DFT results

| crystal | case | theory | remark | result |
|---|---|---|---|---|
| an isolated pair of neutral Nb and Hf atoms | lowest electronic state found, classical scattering by the repulsive part of the potential, by centre-of-mass energy | scalar-relativistic PBE0 | not checked against measurements | cross section for momentum transfer at an energy of 100 eV 4.74 Å²; cross section for momentum transfer at an energy of 300 eV 3.17 Å²; cross section for momentum transfer at an energy of 1000 eV 1.85 Å²; cross section for momentum transfer at an energy of 3000 eV 1.04 Å² |
| an isolated pair of neutral Ar and Zn atoms | lowest electronic state found, classical scattering by the repulsive part of the potential, by centre-of-mass energy | scalar-relativistic MP2 | not checked against measurements | cross section for momentum transfer at an energy of 100 eV 3.37 Å²; cross section for momentum transfer at an energy of 300 eV 1.93 Å²; cross section for momentum transfer at an energy of 1000 eV 1.01 Å²; cross section for momentum transfer at an energy of 3000 eV 0.488 Å² |
| an isolated pair of neutral Tc and Ba atoms | lowest electronic state found, classical scattering by the repulsive part of the potential, by centre-of-mass energy | scalar-relativistic ωB97M-V | not checked against measurements | cross section for momentum transfer at an energy of 100 eV 5.32 Å²; cross section for momentum transfer at an energy of 300 eV 3.51 Å²; cross section for momentum transfer at an energy of 1000 eV 1.97 Å²; cross section for momentum transfer at an energy of 3000 eV 1.07 Å² |
| isolated neutral Rb–Hg atom pair | lowest electronic state found, classical scattering by the repulsive part of the potential, by centre-of-mass energy | scalar-relativistic PBE0 | not checked against measurements | cross section for momentum transfer at an energy of 100 eV 5.40 Å²; cross section for momentum transfer at an energy of 300 eV 3.44 Å²; cross section for momentum transfer at an energy of 1000 eV 1.97 Å²; cross section for momentum transfer at an energy of 3000 eV 1.08 Å² |
| isolated neutral Ga–Ba atom pair | lowest electronic state found, classical scattering by the repulsive part of the potential, by centre-of-mass energy | scalar-relativistic MP2 | not checked against measurements | cross section for momentum transfer at an energy of 100 eV 4.95 Å²; cross section for momentum transfer at an energy of 300 eV 3.02 Å²; cross section for momentum transfer at an energy of 1000 eV 1.68 Å²; cross section for momentum transfer at an energy of 3000 eV 0.883 Å² |
| isolated neutral Tc–Te atom pair | lowest electronic state found, classical scattering by the repulsive part of the potential, by centre-of-mass energy | scalar-relativistic r²SCAN | not checked against measurements | cross section for momentum transfer at an energy of 100 eV 5.47 Å²; cross section for momentum transfer at an energy of 300 eV 3.49 Å²; cross section for momentum transfer at an energy of 1000 eV 1.92 Å²; cross section for momentum transfer at an energy of 3000 eV 1.05 Å² |
| isolated neutral Ti–Cs atom pair | lowest electronic state found, classical scattering by the repulsive part of the potential, by centre-of-mass energy | scalar-relativistic PBE0 | not checked against measurements | cross section for momentum transfer at an energy of 100 eV 4.89 Å²; cross section for momentum transfer at an energy of 300 eV 2.95 Å²; cross section for momentum transfer at an energy of 1000 eV 1.49 Å²; cross section for momentum transfer at an energy of 3000 eV 0.764 Å² |
| an isolated pair of neutral He and O atoms | lowest electronic state found, classical scattering by the repulsive part of the potential, by centre-of-mass energy | scalar-relativistic r²SCAN | not checked against measurements | cross section for momentum transfer at an energy of 100 eV 0.545 Å²; cross section for momentum transfer at an energy of 300 eV 0.257 Å²; cross section for momentum transfer at an energy of 1000 eV 0.0831 Å²; cross section for momentum transfer at an energy of 3000 eV 0.0214 Å² |
| isolated neutral Al–Nb atom pair | lowest electronic state found, classical scattering by the repulsive part of the potential, by centre-of-mass energy | scalar-relativistic PBE0 | not checked against measurements | cross section for momentum transfer at an energy of 100 eV 3.77 Å²; cross section for momentum transfer at an energy of 300 eV 2.18 Å²; cross section for momentum transfer at an energy of 1000 eV 1.04 Å²; cross section for momentum transfer at an energy of 3000 eV 0.494 Å² |
| an isolated pair of neutral Na and Ti atoms | lowest electronic state found, classical scattering by the repulsive part of the potential, by centre-of-mass energy | scalar-relativistic ωB97M-V | not checked against measurements | cross section for momentum transfer at an energy of 100 eV 2.89 Å²; cross section for momentum transfer at an energy of 300 eV 1.49 Å²; cross section for momentum transfer at an energy of 1000 eV 0.690 Å²; cross section for momentum transfer at an energy of 3000 eV 0.299 Å² |
| isolated neutral Ag–Os atom pair | lowest electronic state found, classical scattering by the repulsive part of the potential, by centre-of-mass energy | scalar-relativistic CCSD(T) | not checked against measurements | cross section for momentum transfer at an energy of 100 eV 5.23 Å² |
| isolated neutral Al–In atom pair | lowest electronic state found, classical scattering by the repulsive part of the potential, by centre-of-mass energy | scalar-relativistic MP2 | not checked against measurements | cross section for momentum transfer at an energy of 100 eV 3.77 Å²; cross section for momentum transfer at an energy of 300 eV 2.31 Å²; cross section for momentum transfer at an energy of 1000 eV 1.15 Å²; cross section for momentum transfer at an energy of 3000 eV 0.550 Å² |
| an isolated pair of neutral Ar and Ti atoms | lowest electronic state found, classical scattering by the repulsive part of the potential, by centre-of-mass energy | scalar-relativistic ωB97M-V | not checked against measurements | cross section for momentum transfer at an energy of 100 eV 3.48 Å²; cross section for momentum transfer at an energy of 300 eV 1.97 Å²; cross section for momentum transfer at an energy of 1000 eV 0.943 Å²; cross section for momentum transfer at an energy of 3000 eV 0.421 Å² |
| isolated neutral As–Kr atom pair | lowest electronic state found, classical scattering by the repulsive part of the potential, by centre-of-mass energy | scalar-relativistic CCSD(T) | not checked against measurements | cross section for momentum transfer at an energy of 100 eV 4.46 Å²; cross section for momentum transfer at an energy of 300 eV 2.66 Å²; cross section for momentum transfer at an energy of 1000 eV 1.43 Å² |
| isolated neutral K–Ca atom pair | lowest electronic state found, classical scattering by the repulsive part of the potential, by centre-of-mass energy | scalar-relativistic MP2 | not checked against measurements | cross section for momentum transfer at an energy of 100 eV 3.79 Å²; cross section for momentum transfer at an energy of 300 eV 2.05 Å²; cross section for momentum transfer at an energy of 1000 eV 0.951 Å²; cross section for momentum transfer at an energy of 3000 eV 0.417 Å² |
| an isolated pair of neutral Cr and La atoms | lowest electronic state found, classical scattering by the repulsive part of the potential, by centre-of-mass energy | scalar-relativistic MP2 | not checked against measurements; less sure, as one determinant describes the pair poorly; far from CCSD(T), as second order isn't enough | cross section for momentum transfer at an energy of 100 eV 4.15 Å²; cross section for momentum transfer at an energy of 300 eV 2.69 Å²; cross section for momentum transfer at an energy of 1000 eV 1.49 Å²; cross section for momentum transfer at an energy of 3000 eV 0.784 Å² |
| isolated neutral Xe–Cs atom pair | lowest electronic state found, classical scattering by the repulsive part of the potential, by centre-of-mass energy | scalar-relativistic ωB97M-V | not checked against measurements | cross section for momentum transfer at an energy of 100 eV 7.19 Å²; cross section for momentum transfer at an energy of 300 eV 4.21 Å²; cross section for momentum transfer at an energy of 1000 eV 2.23 Å²; cross section for momentum transfer at an energy of 3000 eV 1.16 Å² |
| isolated neutral Cu–Sn atom pair | lowest electronic state found, classical scattering by the repulsive part of the potential, by centre-of-mass energy | scalar-relativistic r²SCAN | not checked against measurements | cross section for momentum transfer at an energy of 100 eV 4.34 Å²; cross section for momentum transfer at an energy of 300 eV 2.81 Å²; cross section for momentum transfer at an energy of 1000 eV 1.52 Å²; cross section for momentum transfer at an energy of 3000 eV 0.810 Å² |
| pair of neutral Kr atoms in vacuum | lowest electronic state found, classical scattering by the repulsive part of the potential, by centre-of-mass energy | scalar-relativistic LDA | the same calculation in r2SCAN missed its lab check on noble gases' repulsion below 80 eV | cross section for momentum transfer at an energy of 100 eV 5.07 Å²; cross section for momentum transfer at an energy of 300 eV 2.93 Å²; cross section for momentum transfer at an energy of 1000 eV 1.50 Å²; cross section for momentum transfer at an energy of 3000 eV 0.787 Å² |
| isolated neutral H–S atom pair | lowest electronic state found, classical scattering by the repulsive part of the potential, by centre-of-mass energy | scalar-relativistic LDA | not checked against measurements | cross section for momentum transfer at an energy of 100 eV 0.732 Å²; cross section for momentum transfer at an energy of 300 eV 0.284 Å²; cross section for momentum transfer at an energy of 1000 eV 0.0785 Å²; cross section for momentum transfer at an energy of 3000 eV 0.0201 Å² |
| isolated neutral Se–Pd atom pair | lowest electronic state found, classical scattering by the repulsive part of the potential, by centre-of-mass energy | scalar-relativistic Hartree-Fock | not checked against measurements | cross section for momentum transfer at an energy of 100 eV 4.48 Å²; cross section for momentum transfer at an energy of 300 eV 2.93 Å²; cross section for momentum transfer at an energy of 1000 eV 1.61 Å²; cross section for momentum transfer at an energy of 3000 eV 0.847 Å² |
| isolated neutral K–As atom pair | lowest electronic state found, classical scattering by the repulsive part of the potential, by centre-of-mass energy | scalar-relativistic CCSD(T) | not checked against measurements | cross section for momentum transfer at an energy of 100 eV 3.92 Å²; cross section for momentum transfer at an energy of 300 eV 2.28 Å²; cross section for momentum transfer at an energy of 1000 eV 1.11 Å² |
| isolated neutral Ca–Ba atom pair | lowest electronic state found, classical scattering by the repulsive part of the potential, by centre-of-mass energy | scalar-relativistic LDA | not checked against measurements; the basis may hold a barely bound electron too tightly | cross section for momentum transfer at an energy of 1000 eV 1.47 Å²; cross section for momentum transfer at an energy of 3000 eV 0.737 Å² |
| isolated neutral Al–Rb atom pair | lowest electronic state found, classical scattering by the repulsive part of the potential, by centre-of-mass energy | scalar-relativistic PBE0 | not checked against measurements | cross section for momentum transfer at an energy of 100 eV 3.91 Å²; cross section for momentum transfer at an energy of 300 eV 2.11 Å²; cross section for momentum transfer at an energy of 1000 eV 1.02 Å²; cross section for momentum transfer at an energy of 3000 eV 0.465 Å² |
| isolated neutral B–Au atom pair | lowest electronic state found, classical scattering by the repulsive part of the potential, by centre-of-mass energy | scalar-relativistic MP2 | not checked against measurements | cross section for momentum transfer at an energy of 100 eV 2.60 Å²; cross section for momentum transfer at an energy of 300 eV 1.56 Å²; cross section for momentum transfer at an energy of 1000 eV 0.757 Å²; cross section for momentum transfer at an energy of 3000 eV 0.344 Å² |
| isolated neutral Na–Co atom pair | lowest electronic state found, classical scattering by the repulsive part of the potential, by centre-of-mass energy | scalar-relativistic MP2 | not checked against measurements | cross section for momentum transfer at an energy of 100 eV 2.67 Å²; cross section for momentum transfer at an energy of 300 eV 1.52 Å²; cross section for momentum transfer at an energy of 1000 eV 0.713 Å² |
| isolated neutral F–Ta atom pair | lowest electronic state found, classical scattering by the repulsive part of the potential, by centre-of-mass energy | scalar-relativistic MP2 | not checked against measurements | cross section for momentum transfer at an energy of 100 eV 2.87 Å²; cross section for momentum transfer at an energy of 300 eV 1.80 Å²; cross section for momentum transfer at an energy of 1000 eV 0.960 Å²; cross section for momentum transfer at an energy of 3000 eV 0.474 Å² |
| isolated neutral As–Br atom pair | lowest electronic state found, classical scattering by the repulsive part of the potential, by centre-of-mass energy | scalar-relativistic PBE0 | not checked against measurements | cross section for momentum transfer at an energy of 100 eV 4.23 Å²; cross section for momentum transfer at an energy of 300 eV 2.57 Å²; cross section for momentum transfer at an energy of 1000 eV 1.41 Å²; cross section for momentum transfer at an energy of 3000 eV 0.737 Å² |
| an isolated pair of neutral Al atoms | lowest electronic state found, classical scattering by the repulsive part of the potential, by centre-of-mass energy | scalar-relativistic PBE0 | not checked against measurements | cross section for momentum transfer at an energy of 100 eV 2.58 Å²; cross section for momentum transfer at an energy of 300 eV 1.39 Å²; cross section for momentum transfer at an energy of 1000 eV 0.607 Å²; cross section for momentum transfer at an energy of 3000 eV 0.239 Å² |
| an isolated pair of neutral Mg and Cl atoms | lowest electronic state found, classical scattering by the repulsive part of the potential, by centre-of-mass energy | scalar-relativistic MP2 | not checked against measurements | cross section for momentum transfer at an energy of 100 eV 2.87 Å²; cross section for momentum transfer at an energy of 300 eV 1.49 Å²; cross section for momentum transfer at an energy of 1000 eV 0.686 Å²; cross section for momentum transfer at an energy of 3000 eV 0.275 Å² |
| isolated neutral Ge–I atom pair | lowest electronic state found, classical scattering by the repulsive part of the potential, by centre-of-mass energy | scalar-relativistic LDA | not checked against measurements | cross section for momentum transfer at an energy of 100 eV 4.80 Å²; cross section for momentum transfer at an energy of 300 eV 3.01 Å²; cross section for momentum transfer at an energy of 1000 eV 1.68 Å²; cross section for momentum transfer at an energy of 3000 eV 0.881 Å² |
| an isolated pair of neutral Ru and Ag atoms | lowest electronic state found, classical scattering by the repulsive part of the potential, by centre-of-mass energy | scalar-relativistic CCSD(T) | not checked against measurements; less sure, as one determinant describes the pair poorly | cross section for momentum transfer at an energy of 3000 eV 1.01 Å² |